Computed values

We ran SevenNet-l3i5 (machine-learned potential) on YScN2 (space group Pmmm) and found that its mean atomic volume is 13.2 Å3/atom.
We ran DFT (r2SCAN) on the cesium silver arsenide Cs₃Ag₃As₂ (space group R3̄m) and found that its calculated energy band gap is 1.70 eV.
When a (101) surface slab of calcium cobalt antimonide CaCoSb₂ (ca. 8 Å thick, in the ordered crystal's own setting, outermost Sb sites occupied by Bi) is calculated with DFT (r2SCAN), the magnetization M is 0.28 Bohr magnetons per atom.
We ran DFT (r2SCAN) on a (010) slab of strontium copper bismuth sulfide SrCuBiS₃ (space group P2₁/m) (7.9 Å thick) and found that its E_vac − E_CBM is 3.06 eV.
When a (001) slab of Ti₅Ru₆Al intermetallic (space group Immm) (6.4 Å thick) is calculated with DFT (r2SCAN), the workfunction is 4.78 eV.
We ran DFT (r2SCAN) on neutral Pt_Ag in PtAgCu₆ intermetallic (space group P4/mmm) (vs. pure elements, 32 atoms/cell) and found that its ΔEf is -1.08 eV.
We ran vdW-DF-cx on a 2D sheet of ordered In₀.₇₅Ga₀.₂₅Se (remark: doubtful: it includes the strain energy of another functional's geometry) and found that its ΔHf is -0.41 eV atom⁻¹.
When Fe_Ti in 1T-TiS₂ (on 1 of 9 sublattice sites) is calculated with Hartree-Fock (remark: doubtful: the run may have ended in a false, metastable or unconverged electronic or spin state), the total magnetic moment per cell is 4 μ_B and the maximum spin magnetic moment on a single atom is 4.526 μ_B.
When a (110) slab of RhCo₂Ni intermetallic (space group P4mm) (3.6 Å thick) is calculated with DFT (r2SCAN), the magnetization M is 1.56 Bohr magnetons per atom.
When a (100) slab of FeCoPt₂ intermetallic (space group I4/mmm) (3.8 Å thick) is calculated with DFT-PBEsol, the ⟨dNN⟩ is 2.473 angstrom, the distance between the top and bottom atomic planes of the slab is 1.861 angstrom and the minimum distance between any two atoms is 2.440 angstrom.
When Sc substituting for La (site 1 of 2) in La2W2O9 (space group P-1) (1 in 4) is calculated with hybrid DFT (HSE06), the ΔE_sub is 2.03 eV.
When neutral Cu_Se (site 2 of 2) in Cu₂ZnSiSSe₃ (space group P1) (vs. pure elements, 40 atoms/cell) is calculated with optB86b-vdW (remark: doubtful: it includes the strain energy of another functional's geometry), the ΔEf is 2.90 eV.
When a (100) slab of gold indium tin antimonide Au₄In₂SnSb (space group I4/mmm) (11.2 Å thick) is calculated with DFT (r2SCAN), the surface formation energy is 0.49 J/m^2.
We ran hybrid DFT (HSE06) on Ti_V in vanadium tantalum oxide VTaO₄ (space group I4̄m2) (on 1 of 5 sublattice sites) and found that its ΔE_sub is -0.86 eV.
We ran DFT (r2SCAN) on neutral B_Pt (6-fold site) in barium lanthanum platinum boride BaLaPt₈B₂ (space group P6/mmm) (36-site supercell) and found that its density of states within about 0.4 eV of the Fermi energy is 0.347 states/eV per atom.
We ran vdW-DF-C09 on a (101̄0) slab of copper sulfide CuS₂ (space group R3̄m) (8.4 Å thick) (remark: doubtful: the cells may differ in a second way, such as a distortion that only some of them made, so their differences needn't come from the stated change) and found that its workfunction is 5.29 eV.